According to transition-state theory on HSE06-D3(BJ)//r2SCAN+rVV10, the reaction SiH4(g) → SiH3* + H* (dissociative adsorption) at the two atoms of one dimer (bare Si and bare Si) on 2×1-reconstructed clean Si(001) surface at +1.5% biaxial in-plane strain (2.44 nm² cell) (remark: r2SCAN+rVV10 missed its lab check on barriers) has a log10 of the rate of crossing the barrier in s⁻¹ (from the gas at 1 Torr, per free site, 400 °C) of 4.4, a log10 of the rate of crossing the barrier in s⁻¹ (from the gas at 1 Torr, per free site, 600 °C) of 4.1, a log10 of the rate of crossing the barrier in s⁻¹ (from the gas at 1 Torr, per free site, 800 °C) of 3.9, a log10 of the rate of crossing the barrier in s⁻¹ (from the gas at 1 Torr, per free site, 1000 °C) of 3.9, a log10 of the rate constant of crossing the barrier in s⁻¹ (from the adsorbed state, 400 °C) of 10.5 and a log10 of the rate constant of crossing the barrier in s⁻¹ (from the adsorbed state, 600 °C) of 10.8.

At the transition-state theory on rev-vdW-DF2//r2SCAN+rVV10 level, the etch step (*O)SiF3 + CH2F2(g) → *OCH2F + SiF4(g) (CH2F2 breaking the last Si-O back bond; once the site has reacted with 2 HF) on noncrystalline SiO2 surface with 4.1 OH per 100 Å² (at the Si that starts bonded to F at 1.56, F at 1.57, F at 1.57 and O at 1.60 Å, whose 1.60 Å bond breaks, 1.45 nm² cell) (remark: r2SCAN+rVV10 missed its lab check on barriers; one patch of a glass that a learned potential made; one site of one small amorphous model; the surface is metastable, as it has a lower form) shows a log10 of the rate of crossing the barrier in s⁻¹ (from the gas at 1 Torr, per free site, 25 °C) of -27.7, a log10 of the rate of crossing the barrier in s⁻¹ (from the gas at 1 Torr, per free site, 250 °C) of -15.3, a log10 of the rate of crossing the barrier in s⁻¹ (from the gas at 1 Torr, per free site, 600 °C) of -8.5, a log10 of the rate constant of crossing the barrier in s⁻¹ (from the adsorbed state, 25 °C) of -21.2, a log10 of the rate constant of crossing the barrier in s⁻¹ (from the adsorbed state, 250 °C) of -7.3 and a log10 of the rate constant of crossing the barrier in s⁻¹ (from the adsorbed state, 600 °C) of 0.2.